Computed values

| Crystal | Symmetry | Theory | Calculated excess of the least direct gap over the band gap by DD-RSH-CAM [eV] |
|---|---|---|---|
| tetragonal Ba2Sc2O5 | P4/mmm | DD-RSH-CAM with spin-orbit coupling | 0.00 |
| triclinic ZrNbO3N | P-1 | DD-RSH-CAM with spin-orbit coupling | 0.21 |
| beta-NaFeO2-type cadmium germanium nitride | - | DD-RSH-CAM with spin-orbit coupling | 0.00 |
| tetragonal ScTaO4 (scandium orthotantalate) | I-4m2 | DD-RSH-CAM with spin-orbit coupling | 0.27 |